Calculated properties

Within r²SCAN+rVV10, W(NtBu)2(NMe2)2 adsorbed on fluorinated monoclinic HfO2(-111), with 18.3 F per nm² (coverage 0.57 per nm², intact) (remark: the surface is metastable, as it has a lower form; a bond of the surface opens) is found to have a surface distortion energy of 3.02 eV, an adsorbate deformation energy of 1.30 eV, an adsorbate-slab interaction energy, excluding deformation energies of -5.58 eV and a nonlocal vdW term of the adsorption energy of -0.56 eV.
Within r²SCAN-D4//ωB97X-D3(BJ), the electron-induced heterolytic cleavage OsOF3 → OsOF2⁺ + F⁻ in the gas phase (remark: not checked against measurements) is found to have an E_th (thermochemical, 0 K) of 10.30 eV.
Mo diffusing by the vacancy mechanism in tantalum silicide TaSi2 (space group No. 180) (at a Ta lattice site with a paired Ta vacancy, rich limits bounded by the pure elements or by spontaneously forming vacancies, no competing compounds included) was studied in optB86b-vdW on r²SCAN geometries (remark: the same calculation in r2SCAN missed its lab check; an upper bound; a lower path may be missing; diffusion in real samples may be far faster), where its diffusion activation energy at the equilibrium vacancy concentration under Ta-rich conditions equals 8.46 eV and its diffusion activation energy at the equilibrium vacancy concentration under Si-rich conditions equals 7.10 eV.
An O atom (bonded to 2 In, 1 Ga and 1 Zn; 3.97 Å from the defect) at an O vacancy holding one H (charge -1; as H on metal; the missing O was bonded to 1 In and 2 Ga; nearest metals Ga at 1.9 Å, In at 2.0 Å, Ga at 2.7 Å, Zn at 3.1 Å and Zn at 3.3 Å) in amorphous indium gallium zinc oxide with an atomic ratio of In:Ga:Zn = 2:1:1 was studied in HSE06 on r²SCAN geometries (remark: such values missed their lab check; a learned potential made the glass; it may ionize in a larger cell; metals trap two of the electrons, and in HSE06 such forms are almost never as stable as charge +1), where its ¹⁷O C_Q equals 1.80 MHz.